At the OFR2 level, a (110) film of ScAuAg (about 7 Å thick, with Cd for the outermost Ag) shows a density of states within about 0.2 eV of the Fermi level of 0.552 states/eV per atom.

At the r2SCAN level, tetragonal PtPd8 in I4/mmm shows a density of states within about 0.2 eV of the Fermi level of 2.021 states/eV per atom.

At the AM05 level, the (101) surface of Sc4ZrRu5 in P4/mmm (12.5 Å film) shows a density of states within about 0.2 eV of the Fermi level of 0.902 states/eV per atom.

According to r2SCAN+D3(BJ), MAX-phase Hf2AlC has a density of states within about 0.2 eV of the Fermi level of 0.285 states/eV per atom.

According to HSE06, the (110) facet of tetragonal Zr4NbZn5 in P4/mmm (4.8 Å thin film) has a density of states within about 0.2 eV of the Fermi level of 0.793 states/eV per atom.

At the BEEF-vdW level, trigonal LaAu2ZnGa2 in P-3m1 shows a density of states within about 0.2 eV of the Fermi level of 0.483 states/eV per atom.

At the HSE06 level, the (010) facet of monoclinic InAuNiSn in C2/m (8.3 Å thin film) shows a density of states within about 0.2 eV of the Fermi level of 0.442 states/eV per atom.

According to r2SCAN, the (11-20) surface of NiCu3Al in R3m (6.5 Å film) has a density of states within about 0.2 eV of the Fermi level of 0.505 states/eV per atom, a spin polarisation near the Fermi level of -21.50 % and a largest spin moment on one atom of 0.504 μB.

According to HSE06, tetragonal MnN in I4/m has a density of states within about 0.2 eV of the Fermi level of 0.153 states/eV per atom.

At the PBEsol level, the (101) facet of tetragonal MgZr2Ir3 in P4/mmm (12.4 Å thin film) shows a density of states within about 0.2 eV of the Fermi level of 0.506 states/eV per atom.

According to HSE06, the (10-10) surface of Y4PdZn2Al in R-3m (4.3 Å film) has a density of states within about 0.2 eV of the Fermi level of 0.856 states/eV per atom.

According to HSE06, the (010) facet of monoclinic YbFeGe in C2/m (4.1 Å thin film) has a density of states within about 0.2 eV of the Fermi level of 0.307 states/eV per atom, a spin polarisation near the Fermi level of 29.10 % and a largest spin moment on one atom of 2.658 μB.

According to HSE06, cubic ZrAu2Al in Fm-3m (remark: doubtful) has a density of states within about 0.2 eV of the Fermi level of 0.273 states/eV per atom.

According to PBEsol, the (110) surface of AgCuSn in F-43m (10.7 Å film) (remark: doubtful) has a density of states within about 0.2 eV of the Fermi level of 0.436 states/eV per atom.

At the LDA level, the (110) facet of monoclinic Ba5Ga2Bi5 in C2/m (13.4 Å thin film) shows a density of states within about 0.2 eV of the Fermi level of 0.392 states/eV per atom.

According to r2SCAN, the (010) facet of orthorhombic MnFe2Ni3 in Amm2 (6.9 Å thin film) has a density of states within about 0.2 eV of the Fermi level of 0.853 states/eV per atom, a spin polarisation near the Fermi level of -62.86 % and a largest spin moment on one atom of 3.979 μB.